DFT results

## PdAuZn (I4mm), +1.5% biaxial strain in the (001) plane
DFT-LDA results
atomic volume: 14.6 A^3/atom

## Ag5 Al1 (#189)
GGA-PBEsol results
mean density of states in a window of roughly ±0.2 eV centred on E_F: 0.278 states/eV per atom
orientationally averaged unscreened plasma frequency: 7.527 eV
basal-plane Drude plasma energy ħω_p: 6.990 eV
intraband plasma energy for polarisation parallel to the c axis: 8.500 eV
mean ρ_0 × λ over crystal directions: 10.48 10⁻¹⁶ Ω m²
product of resistivity and electron mean free path in the ab plane: 11.70 10⁻¹⁶ Ω m²

## Ta5Rh (P4/mmm)
HSE results
bulk elastic modulus: 224 GPa

## Zr2WN3 (Immm)
r²SCAN results
remark: without LO-TO splitting
ω_max(Γ): 542 cm-1

## Zn4Si (I4/m)
MACE-MPA-0 (machine-learned potential) results
atomic volume: 15.6 A^3/atom

## Ca1 In1 La1 Zn1 (#44)
HSE12s results
calculated bandgap: 0.00 eV

## Al2 In2 S2 Se1 Te1 (#6)
DFT-LDA results
atomic volume: 23.0 A^3/atom

## Be1 S2 Se2 Zn3 (#38)
PET-OMat-S+D3(BJ) (machine-learned potential) results
atomic volume: 19.5 A^3/atom

## SrCaSb4 (P-1)
PET-OMat-S (machine-learned potential) results
G_H: 16.85 GPa
VRH Young's modulus: 42.56 GPa
highest zone-center phonon frequency of the computed cell: 157.9 cm-1
ΔE_mix vs. P21/m SrSb2 and P21/m CaSb2: 8.925 meV atom⁻¹
isotropic Poisson ratio (VRH): 0.263
longitudinal wave speed c_L in a polycrystal: 3.087 km/s

## As1 Rh1 Te1 (#198)
r²SCAN results
remark: without LO-TO splitting
ω_max(Γ): 245 cm-1

## Ag1 As2 Ga3 Te2 (#115)
HSE results
atomic volume: 26.7 A^3/atom

## S3 Se3 Sn2 Zr1 (#156), +1% biaxial strain in the (0001) plane, other dimensions held
r²SCAN+D3(BJ) results
strain-induced change in total energy: 2.345 meV atom⁻¹
average in-plane stress (σ_xx + σ_yy)/2 (tensile > 0): 1.497 GPa